Computed values

Compound & Symmetry & Case & Method & Remark & Formation energy [eV] \\
\hline
Ta3Nb2 & I4/mmm & neutral Nb vacancy, 25-atom cell, Nb-rich & DFT (PBEsol) & - & 3.35 \\
Pt4CuAl7 & R3m, #160 & neutral V(Pt) (site 3 of 4), vs. pure elements, 48 atoms/cell & SevenNet-0 (machine-learned potential) & - & 2.89 \\
Ta2NbMoCo8 & P3m1, #156 & neutral V(Co) (site 1 of 4), vs. pure elements, 36 atoms/cell & PET-OMat-S (machine-learned potential) & - & 1.68 \\
TaNb5V2C4 & Pm, #6 & neutral Vac(V) (site 1 of 2), vs. pure elements, 24 atoms/cell & r2SCAN+D3(BJ) & - & 4.74 \\
WPt5 & R32, #155 & neutral V(Pt) (next to 9 Pt and 3 W), supercell of 24 atoms, under tungsten-rich conditions & LAK & doubtful: it includes the strain energy of another functional's geometry & 0.42 \\
Ca3Ga4Al2 & C2/m, #12 & neutral C(i), vs. pure elements, 27 atoms/cell & r2SCAN meta-GGA & - & 1.62 \\
Zr3PdZn2 & P4/mmm, #123 & neutral V(Pd), vs. pure elements, 24 atoms/cell & r2SCAN meta-GGA & - & 2.27 \\
Nb4InTe4Se4 & F-43m, #216 & neutral V(Nb), vs. pure elements, 52 atoms/cell & PET-OMAD-S (machine-learned potential) & - & 2.45 \\
Sr2AuZn3 & Fmmm, #69 & neutral Au(i), vs. pure elements, 36 atoms/cell & PET-OMat-S (machine-learned potential) & - & -0.02 \\
Y8SiBi3Te4 & R-3m & neutral Te vacancy (site 2 of 2), 32-atom cell, from the pure elements & PET-OMat-S (machine-learned potential) & - & 3.71 \\
SrBi2ZrO6 & R3, #146 & neutral V(Sr), vs. pure elements, 40 atoms/cell & r2SCAN+D3(BJ) & - & 6.40 \\
YInSe3 & P3m1, #156 & neutral H(i), vs. pure elements, 35 atoms/cell & SevenNet-0 (machine-learned potential) & doubtful: it includes the strain energy of another functional's geometry & 0.44 \\
Ga8N7P & Cm & neutral N vacancy (site 5 of 5), 32-atom cell, from the pure elements & vdW-DF2 & doubtful: it includes the strain energy of another functional's geometry & 2.65 \\
Y3PdAl5 & P31m & neutral Y-on-Al antisite (9-fold site), 27-atom cell, from the pure elements & HSE06 hybrid DFT & doubtful: it includes the strain energy of another functional's geometry & 3.42 \\
YPdAs2 & C2/m & neutral As vacancy (4-fold site), 32-atom cell, from the pure elements & DFT (PBEsol) & doubtful: it relaxed to a cell whose proportions differ from the given one's by over 8% & 1.70 \\
Fe4Co3Ni & Pmmm, #47 & neutral V(Fe) (next to 6 Co and 2 Ni), vs. pure elements, 32 atoms/cell & N12 & doubtful: it includes the strain energy of another functional's geometry & 1.83 \\